DFT results

Crystal & Case & Method & Remark & Quadrupole coupling C_Q of ⁷¹Ga [MHz] \\
\hline
InGaZnO₄ (amorphous, low density, 5.24 g/cm³) & Ga atom (bonded to 4 O; 3.87 Å from the defect) at an O vacancy holding one H (charge +1; as H on metal; the missing O was bonded to 2 Ga and 1 Zn; nearest metals Ga at 1.8 Å, Ga at 2.1 Å, Zn at 2.7 Å, In at 3.6 Å and In at 3.9 Å) & HSE06 on r2SCAN geometries & such values missed their lab check; a learned potential made the glass; the sign means little, as η is near 1 & 17.5 \\